[DD-PBE0 on HSE06 geometries] wurtzite AlN, aluminum–nitrogen divacancy (V_Al–V_N), charge -1, spin 1/2, about Cs symmetry, nucleus: Al with 3 N at 1.84 to 1.85 Å, with the most spin, mean of 2 alike: e²qQ/h of ²⁷Al = 20.3 MHz, spin density integrated over the atom's Voronoi cell = 0.254 electrons
[r²SCAN on HSE06 geometries] alpha-Al2O3 (space group R-3c), P dopant on an O site (P_O), charge 0, spin 1/2, about C2 symmetry, nucleus: Al with 5 O at 1.78 to 2.12 Å and 1 P at 2.12 Å, 2.12 Å from the atom with the most spin, mean of 2 alike: e²qQ/h of ²⁷Al = -17.7 MHz, spin density integrated over the atom's Voronoi cell = 0.002 electrons